- Fe1 Mo1 Ni2 P2 in Amm2, (001)-plane biaxial strain: -2%: PBEsol electronic DOS in a window of about ±0.4 eV centered on the Fermi energy 0.664 states/eV per atom, spin polarisation near the Fermi level -29.15 %, largest on-site spin moment 1.562 Bohr magnetons, strain energy 10.45 meV per atom, direction-averaged in-plane stress σip (positive for tension) -7.337 GPa
- I2 P2 Sn1 Zr1 in Pm: LDA (VWN) (remark: doubtful) electronic DOS in a window of about ±0.2 eV centered on the Fermi energy 0.358 states/eV per atom